Computed values

Crystal & Space group & System & Method & Remark & Result \\
\hline
m-HfO$_{2}$ & - & ($\mathrm{Sn_{Hf}}$–$\mathrm{W_{Hf}}$) defect complex, ground-state structure at each charge state q & HSE06 & the supercell may bias an open shell's anisotropy; not checked against measurements & formation energy relative to the unstrained crystal at -1.5% hydrostatic volume strain, charge +1, Fermi energy at the valence band edge -81 meV; formation energy relative to the unstrained crystal at +1.5% hydrostatic volume strain, charge +1, Fermi energy at the valence band edge 64 meV; change in defect formation energy at -2% biaxial strain in the (001) plane for charge state +1, with the Fermi level at the VBM -409 meV; change in defect formation energy at +2% biaxial strain in the (001) plane for charge state +1, with the Fermi level at the VBM 276 meV; formation energy relative to the unstrained crystal at -1% strain under [100] uniaxial stress, charge +1, Fermi energy at the valence band edge -57 meV; formation energy relative to the unstrained crystal at +1% strain under [100] uniaxial stress, charge +1, Fermi energy at the valence band edge 56 meV \\
wurtzite AlN & - & ($\mathrm{Ca_{Al}}$–$\mathrm{Ti_{Al}}$) defect complex, ground-state structure at each charge state q & HSE06 & not checked against measurements & formation energy relative to the unstrained crystal at -1.5% hydrostatic volume strain, charge +1, Fermi energy at the valence band edge 293 meV; formation energy relative to the unstrained crystal at +1.5% hydrostatic volume strain, charge +1, Fermi energy at the valence band edge -287 meV; change in defect formation energy at -2% biaxial strain in the (001) plane for charge state +1, with the Fermi level at the VBM 490 meV; change in defect formation energy at +2% biaxial strain in the (001) plane for charge state +1, with the Fermi level at the VBM -531 meV; strain-induced shift in formation energy for the lowest-energy defect orientation, uniaxial stress along [100], -1% strain, q = +1, E$_{F}$ = E$_{VBM}$ 76 meV; strain-induced shift in formation energy for the lowest-energy defect orientation, uniaxial stress along [100], +1% strain, q = +1, E$_{F}$ = E$_{VBM}$ -106 meV \\
4H-SiC & - & complex formed by a substitutional vanadium impurity at the Si site and the Si vacancy, ground-state structure at each charge state q & HSE06 & the spin is unsure; not checked against measurements & formation energy relative to the unstrained crystal at -1.5% hydrostatic volume strain, charge -2, Fermi energy at the valence band edge 92 meV; formation energy relative to the unstrained crystal at +1.5% hydrostatic volume strain, charge -2, Fermi energy at the valence band edge -106 meV; change in defect formation energy at -2% biaxial strain in the (001) plane for charge state -2, with the Fermi level at the VBM 148 meV; change in defect formation energy at +2% biaxial strain in the (001) plane for charge state -2, with the Fermi level at the VBM -671 meV; strain-induced shift in formation energy for the lowest-energy defect orientation, uniaxial stress along [100], -1% strain, q = -2, E$_{F}$ = E$_{VBM}$ -97 meV; strain-induced shift in formation energy for the lowest-energy defect orientation, uniaxial stress along [100], +1% strain, q = -2, E$_{F}$ = E$_{VBM}$ -184 meV \\
α-Al$_{2}$O$_{3}$ & R$\bar{3}$c, No. 167 & ($\mathrm{F_{O}}$–$\mathrm{Hf_{Al}}$) defect complex, ground-state structure at each charge state q & HSE06 & not checked against measurements & ΔE$_{f}$ (q = 0) at a hydrostatic volume change ΔV/V$_{0}$ = -1.5% 442 meV; ΔE$_{f}$ (q = 0) at a hydrostatic volume change ΔV/V$_{0}$ = +1.5% -435 meV; formation enthalpy change of the defect in charge state 0 with +2% equibiaxial strain in the (001) plane -1077 meV; E$_{form}$(ε = -1%) − E$_{form}$(ε = 0), uniaxial σ ∥ [100], q = 0, lowest-energy orientation 164 meV; E$_{form}$(ε = +1%) − E$_{form}$(ε = 0), uniaxial σ ∥ [100], q = 0, lowest-energy orientation -202 meV \\
cubic CaF$_{2}$ & - & ($\mathrm{La_{Ca}}$–$\mathrm{V_{F}}$) defect complex, ground-state structure at each charge state q & HSE06 & not checked against measurements & ΔE$_{f}$ (q = 0) at a hydrostatic volume change ΔV/V$_{0}$ = -1.5% 106 meV; ΔE$_{f}$ (q = 0) at a hydrostatic volume change ΔV/V$_{0}$ = +1.5% -104 meV; strain-induced change in formation energy of the defect in charge state 0, most favourable orientation, (001) biaxial strain of -2% 203 meV; strain-induced change in formation energy of the defect in charge state 0, most favourable orientation, (001) biaxial strain of +2% -209 meV; E$_{form}$(ε = -1%) − E$_{form}$(ε = 0), uniaxial σ ∥ [110], q = 0, lowest-energy orientation 24 meV; E$_{form}$(ε = +1%) − E$_{form}$(ε = 0), uniaxial σ ∥ [110], q = 0, lowest-energy orientation -30 meV \\
sinoite (Si$_{2}$N$_{2}$O) & - & ($\mathrm{B_{Si}}$–$\mathrm{V_{O}}$) defect complex, ground-state structure at each charge state q & HSE06 & not checked against measurements & formation energy relative to the unstrained crystal at -1.5% hydrostatic volume strain, charge +1, Fermi energy at the valence band edge -51 meV; formation energy relative to the unstrained crystal at +1.5% hydrostatic volume strain, charge +1, Fermi energy at the valence band edge 39 meV; change in defect formation energy at -2% biaxial strain in the (001) plane for charge state +1, with the Fermi level at the VBM -124 meV; change in defect formation energy at +2% biaxial strain in the (001) plane for charge state +1, with the Fermi level at the VBM -56 meV; formation energy relative to the unstrained crystal at -1% strain under [100] uniaxial stress, charge +1, Fermi energy at the valence band edge -25 meV; formation energy relative to the unstrained crystal at +1% strain under [100] uniaxial stress, charge +1, Fermi energy at the valence band edge 5 meV \\
rocksalt MgO & - & ($\mathrm{Sc_{Mg}}$–$\mathrm{V_{Mg}}$) defect complex, ground-state structure at each charge state q & HSE06 & the supercell may bias an open shell's anisotropy; not checked against measurements & ΔE$_{f}$ (q = 0) at a hydrostatic volume change ΔV/V$_{0}$ = -1.5% 76 meV; ΔE$_{f}$ (q = 0) at a hydrostatic volume change ΔV/V$_{0}$ = +1.5% -78 meV; strain-induced change in formation energy of the defect in charge state 0, most favourable orientation, (001) biaxial strain of -2% 90 meV; strain-induced change in formation energy of the defect in charge state 0, most favourable orientation, (001) biaxial strain of +2% -190 meV; E$_{form}$(ε = -1%) − E$_{form}$(ε = 0), uniaxial σ ∥ [110], q = 0, lowest-energy orientation 18 meV; E$_{form}$(ε = +1%) − E$_{form}$(ε = 0), uniaxial σ ∥ [110], q = 0, lowest-energy orientation -47 meV \\
cubic InP & F$\bar{4}$3m, No. 216 & ($\mathrm{S_{P}}$–$\mathrm{V_{In}}$) defect complex, ground-state structure at each charge state q & HSE06 & the spin is unsure & ΔE$_{f}$ (q = 0) at a hydrostatic volume change ΔV/V$_{0}$ = -1.5% -52 meV; ΔE$_{f}$ (q = 0) at a hydrostatic volume change ΔV/V$_{0}$ = +1.5% 25 meV; strain-induced change in formation energy of the defect in charge state 0, most favourable orientation, (001) biaxial strain of +2% -19 meV; E$_{form}$(ε = -1%) − E$_{form}$(ε = 0), uniaxial σ ∥ [110], q = 0, lowest-energy orientation -38 meV; E$_{form}$(ε = +1%) − E$_{form}$(ε = 0), uniaxial σ ∥ [110], q = 0, lowest-energy orientation -16 meV \\
zincblende CdTe & - & ($\mathrm{Na_{Cd}}$–$\mathrm{V_{Cd}}$) defect complex, ground-state structure at each charge state q & HSE06 & the pair may not be bound; not checked against measurements & formation energy relative to the unstrained crystal at -1.5% hydrostatic volume strain, charge -3, Fermi energy at the valence band edge -84 meV; formation energy relative to the unstrained crystal at +1.5% hydrostatic volume strain, charge -3, Fermi energy at the valence band edge 58 meV; formation energy relative to the unstrained crystal at -2% biaxial strain in the (001) plane, most stable orientation, defect charge -3, Fermi energy at the valence band edge -268 meV; formation energy relative to the unstrained crystal at +2% biaxial strain in the (001) plane, most stable orientation, defect charge -3, Fermi energy at the valence band edge -246 meV; strain-induced shift in formation energy for the lowest-energy defect orientation, uniaxial stress along [110], -1% strain, q = -3, E$_{F}$ = E$_{VBM}$ -141 meV; strain-induced shift in formation energy for the lowest-energy defect orientation, uniaxial stress along [110], +1% strain, q = -3, E$_{F}$ = E$_{VBM}$ -61 meV \\
alpha-quartz SiO2 & P3221 & C on O's site next to N on O's site, in its lowest form at each charge & HSE06 & the supercell may bias an open shell's anisotropy; depends on the cell's size; not checked against measurements & ΔE$_{f}$ (q = 0) at a hydrostatic volume change ΔV/V$_{0}$ = -1.5% -69 meV; ΔE$_{f}$ (q = 0) at a hydrostatic volume change ΔV/V$_{0}$ = +1.5% 85 meV; formation enthalpy change of the defect in charge state 0 with -2% equibiaxial strain in the (001) plane -200 meV; formation enthalpy change of the defect in charge state 0 with +2% equibiaxial strain in the (001) plane 311 meV; E$_{form}$(ε = -1%) − E$_{form}$(ε = 0), uniaxial σ ∥ [100], q = 0, lowest-energy orientation -123 meV; E$_{form}$(ε = +1%) − E$_{form}$(ε = 0), uniaxial σ ∥ [100], q = 0, lowest-energy orientation -21 meV \\
zincblende GaAs & - & ($\mathrm{Zn_{Ga}}$–$\mathrm{Li_{i}}$) defect complex, ground-state structure at each charge state q & HSE06 & - & ΔE$_{f}$ (q = 0) at a hydrostatic volume change ΔV/V$_{0}$ = -1.5% 48 meV; ΔE$_{f}$ (q = 0) at a hydrostatic volume change ΔV/V$_{0}$ = +1.5% -48 meV; strain-induced change in formation energy of the defect in charge state 0, most favourable orientation, (001) biaxial strain of -2% 74 meV; strain-induced change in formation energy of the defect in charge state 0, most favourable orientation, (001) biaxial strain of +2% -74 meV; E$_{form}$(ε = -1%) − E$_{form}$(ε = 0), uniaxial σ ∥ [110], q = 0, lowest-energy orientation 18 meV; E$_{form}$(ε = +1%) − E$_{form}$(ε = 0), uniaxial σ ∥ [110], q = 0, lowest-energy orientation -20 meV \\
monoclinic ZrO$_{2}$ & P2$_{1}$/c, No. 14 & ($\mathrm{Ge_{Zr}}$–$\mathrm{N_{O}}$) defect complex, ground-state structure at each charge state q & HSE06 & not checked against measurements & formation energy relative to the unstrained crystal at -1.5% hydrostatic volume strain, charge +1, Fermi energy at the valence band edge -12 meV; formation energy relative to the unstrained crystal at +1.5% hydrostatic volume strain, charge +1, Fermi energy at the valence band edge -1 meV; change in defect formation energy at -2% biaxial strain in the (001) plane for charge state +1, with the Fermi level at the VBM -215 meV; formation energy relative to the unstrained crystal at -1% strain under [100] uniaxial stress, charge +1, Fermi energy at the valence band edge -29 meV; formation energy relative to the unstrained crystal at +1% strain under [100] uniaxial stress, charge +1, Fermi energy at the valence band edge 22 meV \\